Calculated properties

compound & functional & work function Φ [eV] \\
\hline
rock salt VH(100) & DFT (r2SCAN) & 4.08 \\